r2SCAN run on Lu₂ScCuO₆ (P1̄) finished: volume = 11.8 Å³/atom
HSE06 run on CdIn₂O₄ (I4₁/amd), H_O center, 1 in 16 finished: calculated widest gap near the Fermi level = 2.758 eV, calculated gap between filled and empty levels = 0.000 eV
vdW-DF2 run on Hf2TiVN4 (R-3m), O substituting for N (next to 3 Hf and 3 V), 6.25% O finished: density of states within about 0.4 eV of the Fermi level = 0.455 states/eV per atom, net spin moment of the cell = 0.003 μB, largest spin moment on one atom = 0.001 μB
r2SCAN run on Ge₄SeSTe₂, ultrathin sheet (remark: doubtful: it includes the strain energy of another functional's geometry) finished: formation energy = -0.01 eV/atom
HSE06 run on Ga2AlB2As5 (R3m), (11-20) surface, 3.7 Å film finished: calculated smallest direct gap = 2.202 eV
r2SCAN run on Cd₅ZnS₆ (R3), neutral V_Cd center (site 3 of 3), 24-atom cell (remark: doubtful: the moment doesn't fit the electron count, so bands are partly filled on this k-mesh) finished: net spin moment of the cell = 1.734 μB, largest spin moment on one atom = 0.272 μB
r2SCAN+rVV10 run on PbAt₂ (R3̄m), ultrathin sheet, 3 layers finished: ionization potential = 5.93 eV
LDA run on MgSc₃Ir₂ (P4/mmm) finished: density of states within about 0.4 eV of the Fermi level = 0.621 states/eV per atom